Ca5Pt2Sn5 (C2/m) was studied in r2SCAN, where its shortest Pt–Sn bond length equals 2.72 Å, its shortest Ca–Pt bond length equals 2.95 Å, its shortest Ca–Sn bond length equals 3.12 Å and its NN Sn–Sn separation equals 3.14 Å.
YF3 (Cmcm) was studied in r2SCAN, where its shortest Y–F bond length equals 2.30 Å.